The (110) surface of chalcopyrite MgSiAs2 (space group I-42d) (10.5 Å film) was studied in DFT (r2SCAN) (remark: doubtful: it includes the strain energy of another functional's geometry), where its γ_surf equals 0.75 J/m^2.

ordered W0.5Mo0.5HfS2.5Se1.5 (space group Pm) was studied in DFT (r2SCAN) (remark: doubtful: it includes the strain energy of another functional's geometry), where its ΔE_mix vs. Pm WMo3S5Se3 and Pm WHf3S5Se3 equals 74.58 meV/atom.

Within DFT (PBE), Co substituting for Pt in Na2Pt (space group Cmcm) (under +1.5% of biaxial strain in the (10-10) plane, 1 in 8) is found to have a substitution energy E_sub of 2.46 eV.

Within DFT (PBEsol), ordered Cd0.5Hg0.25Zn0.25S (space group P3m1) is found to have a unit cell dimension a of 4.034 Å and a c of 13.31 Å.

Within MACE-MPA-0 (machine-learned potential), HfZrN2 (space group P4/mmm) is found to have a C44 of 99.59 GPa, a VRH Poisson's ratio of 0.298, a longitudinal wave velocity of the polycrystalline aggregate of 6.463 km/s, a v_t (polycrystal) of 3.466 km/s and a Debye temperature from elastic wave velocities of 504.2 K.

the (0001) In surface (space group P63/mmc) (thickness t = 8.3 Å) was studied in DFT (PBE), where its mean nearest-neighbour (NN) spacing equals 3.355 Å, its z_max − z_min of the slab's atomic positions equals 5.454 Å and its closest atom–atom distance equals 3.355 Å.

ordered In0.5Al0.5BP2 (space group Amm2) was studied in PBEsol0, where its calculated bandgap energy equals 1.76 eV.

Within rev-vdW-DF2, ordered PbGeS0.5Se0.5Te (space group Pmm2) (remark: doubtful: it includes the strain energy of another functional's geometry) is found to have a ΔE_mix vs. Pmm2 Pb4SSeTe2 and Pmm2 Ge4SSeTe2 of 42.38 meV/atom.

La3Si2 (space group P4/mbm) was studied in DFT (r2SCAN), where its DOS within ~0.4 eV of E_F equals 0.928 states/eV per atom.

the (11-20) ZnSiN2 surface (space group R3m) (thickness t = 7.6 Å) was studied in DFT (PBEsol), where its calculated bandgap energy equals 1.23 eV.

The (100) surface of SrCu2Sb2 (space group P4/nmm) (11.3 Å film) was studied in DFT (LDA), where its workfunction equals 4.16 eV.

Within vdW-DF-cx, the (010) surface of ZnWO4 (space group P2/c) (5.8 Å film) is found to have a calculated min. direct gap of 3.518 eV.